First-principles data

| formula | space group | system | theory | remark | result |
|---|---|---|---|---|---|
| AlN in the amorphous state | - | reaction Al-N + H2 → Al-H + H-N of one molecule with one Al-N bond, at one 1.79 Å bond picked for a low product, with the attacked Al bonded to 4 N, and the leaving N to 3 Al at angles of 107° and 136° to the bond | transition-state theory on r2SCAN+rVV10 | not checked against measurements; a learned potential made the glass; the attacked bond doesn't fully break; no tunnelling or back reaction | log10(A/s⁻¹) at 25 °C (ZPE term included in A) 12.6; log10(A/s⁻¹) at 400 °C (ZPE term included in A) 12.8; log10(A/s⁻¹) at 900 °C (ZPE term included in A) 12.8 |
| the asymmetric 46.4° grain boundary (12 -11 5)/(16 -3 -5) (Σ29) in fluorite CoSi2 | - | - | r2SCAN + Landauer transport | this method missed its lab check on pure metals' clean boundaries; a lower structure may exist; may not be converged | specific resistance 2.02 fΩ m²; 1 − T̄ for electrons incident from the (12 -11 5) grain (T̄ = mean transmission probability) 62.3 %; 1 − T̄ for electrons incident from the (16 -3 -5) grain (T̄ = mean transmission probability) 61.6 %; specific Landauer conductance (per unit area) 0.3067 ×10¹⁵ S/m² |
| elementary step SiClF2* → SiClF* + F* on the Si-terminated (011) surface of IrSi (axes b < a < c) | - | - | harmonic transition-state theory on r2SCAN+rVV10//rev-vdW-DF2 | the same calculation in rev-vdW-DF2 missed its lab check on barriers | log10(k1/s⁻¹), forward step, T = 200 °C 9.6; log10(k1/s⁻¹), forward step, T = 300 °C 10.1; log10(k1/s⁻¹), forward step, T = 400 °C 10.4; common logarithm of the rate constant of the back reaction in s⁻¹ per site, at 300 °C and unit coverages 5.8 |
| gas-phase reaction AsHMe2 → AsMe2 + H | - | - | a collision-limit estimate on CCSD(T)//PBE0-D3(BJ) | not checked against measurements | maximum possible log10 k∞ at 200 °C, k∞ in s⁻¹ -16.9; maximum possible log10 k∞ at 300 °C, k∞ in s⁻¹ -11.1; maximum possible log10 k∞ at 400 °C, k∞ in s⁻¹ -6.9 |
| F-43m 3C-SiC with Al impurities filling 3.7% of the Si sites (N_Al = 1.8×10²¹ cm⁻³) | - | periodic array of neutral dopants, at the undoped r2SCAN lattice, no spin-orbit coupling | LAK on r2SCAN geometries | the same calculation in HSE06 missed its lab check | optical effective mass of holes m*_opt 0.795 mₑ; bare plasma frequency ωp 1.76 eV |
| nitrogen substituting for oxygen in amorphous indium gallium oxide with In:Ga = 1:5 | - | at an O site originally bonded to Ga at 1.87 Å, Ga at 1.94 Å, In at 2.16 Å, Fermi level at the conduction band minimum, against ½N2 and ½O2 | r²SCAN | a learned potential made the glass; not checked against measurements, and a related check on crystals missed; one site in one model; includes a lasting rearrangement of the glass | ΔEf (charge +1) 5.71 eV |
| the aqueous cleavage of the Si-Si bond of SiH2F-SiH3 (a cluster model of silicon) by F⁻ | - | 3 further explicit waters, etchant at 1 mol/L, associative path | ωB97M-V/SMD//B3LYP-D4 | this method missed its lab check | electronic energy of the product complex relative to the isolated reactants -170.5 kJ mol⁻¹ |
| gaseous FeCl(CO) | - | name: carbonylchloroiron | ωB97M-V//ωB97X-D3(BJ) | - | energy of the optimised cation relative to the vertically ionised molecule -0.79 eV |
| amorphous InGaZnO4 with a low mass density of 5.53 g cm⁻³ | - | O atom (bonded to 2 In, 1 Ga and 1 Zn; 3.16 Å from the defect) at an O vacancy holding two H (charge 0; as two H on metals; the missing O was bonded to 2 In and 2 Zn; nearest metals In at 2.0 Å, Zn at 2.2 Å, In at 2.3 Å, Zn at 2.5 Å and Zn at 3.5 Å) | HSE06 on r2SCAN geometries | such values missed their lab check; a learned potential made the glass | ¹⁷O QCC (C_Q) 1.56 MHz |
| the gas-phase dissociation Zr(OH)2⁺ → Zr(OH)⁺ + OH | - | - | ωB97M-V//ωB97X-D3(BJ) | not checked against measurements | 0 K dissociation energy 5.48 eV |
| monoclinic (P21/c) ZrO2 with Ge on 6.25% of the cation sites | - | clamped to the polar phase's (001) plane at -1% biaxial strain, in its own lowest orientation, one quasi-random Zr30Ge2O64 cell | r²SCAN | not checked against measurements | relative energy with respect to the ferroelectric Pca2_1 film -29.2 meV per formula unit |
| two-atom system of uncharged Cl and Tc in free space | - | lowest electronic state found, spin-unrestricted | scalar-relativistic r2SCAN | - | expectation value of the total spin-squared operator S² at r = 0.6 Å 0.00; expectation value of the total spin-squared operator S² at r = 0.7 Å 0.00; expectation value of the total spin-squared operator S² at r = 0.8 Å 2.01; expectation value of the total spin-squared operator S² at r = 0.9 Å 2.02; expectation value of the total spin-squared operator S² at r = 1 Å 2.01; expectation value of the total spin-squared operator S² at r = 1.1 Å 2.01 |
| the aqueous equilibrium [Ni(C2H3N3)(H2O)5]²⁺ + C2H3N3 ⇌ [Ni(C2H3N3)2(H2O)4]²⁺ + H2O | - | ligand, in any protonation state: 1,2,4-triazole | r2SCAN-D4/SMD//B3LYP-D4 with no outer waters | the same calculation in ωB97M-V/SMD missed its lab check; the method's mean absolute error on like measurements is 8.8 log units | log10 K_assoc at T = 25 °C 2.0 |
| monoclinic (P21/c) Hf0.5Zr0.5O2 with Be on 3.12% of the cation sites and compensating vacancies on 1.56% of the O sites | - | clamped to the polar phase's (001) plane at 0% biaxial strain, in its own lowest orientation, one quasi-random Zr16Hf15BeO63 cell | r2SCAN+rVV10 | - | O effective coordination number 3.3; average bond length of O 2.102 Å |
| Si4O5N2 in the amorphous state | - | one H2 molecule, at one cell's lowest site, centred 2.83 Å from the nearest atom of the undisturbed glass, closest contact H to O 2.67 Å | PBE0-D3(BJ) on r2SCAN+rVV10 geometries | not checked against measurements; a learned potential made the glass | E_sol (vs. free gas, < 0 if bound) -0.14 eV |
| Cu | Fm-3m, no. 225 | substitutional S on the Cu site at the 1/2⟨110⟩ 60° dislocation, Burgers vector 1/2⟨110⟩, line along ⟨110⟩, glide plane (111), one defect per 7.6 Å of line | GGA-PBEsol | - | bulk value of the shortest S bond length 2.54 Å; q_Löwdin(S), bulk -0.67 e |